Simulation summary

Calculations on Cs₂CuCl₄ (I4/mmm) with LDA yield a formation energy of -1.69 eV/atom.
Calculations on a sheet of Nb2Mo2S5Se3 with PET-MAD-S 1.6 (machine-learned potential) yield a formation energy of -1.02 eV/atom.
With SevenNet-l3i5+D3(BJ) (machine-learned potential), we obtain for Sc₄AlN₅ (C2/m) a formation energy of -1.91 eV/atom.
With PBE, we obtain for Zr₃GeO₈ (Amm2) (remark: doubtful: it includes the strain energy of another functional's geometry) a formation energy of -2.95 eV/atom.
Calculations on HgSSe4 (Pmn21) with rev-vdW-DF2 yield a formation energy of 0.16 eV/atom.
With PBEsol, we obtain for AuHgPbAs₂ (Cm) a formation energy of 0.03 eV/atom.
With PBE+U, we obtain for CuVOF₄ (P2₁/c) a formation energy of -2.39 eV/atom.
Calculations on GaAl₆P₇ (R3m) with r2SCAN (remark: doubtful: it includes the strain energy of another functional's geometry) yield a formation energy of -0.71 eV/atom.
Calculations on ScAlN2 (R-3m) with PBE yield a formation energy of -1.46 eV/atom.
Calculations on LaSnPt₂ (P4/mmm) with PBE yield a formation energy of -0.74 eV/atom.
Calculations on Cd₂TiSiO₆ (Fm3̄m) with LDA (remark: doubtful: it includes the strain energy of another functional's geometry) yield a formation energy of -2.38 eV/atom.
With PBE+U, we obtain for K₃CuCrO₄ (Cmcm) a formation energy of -1.57 eV/atom.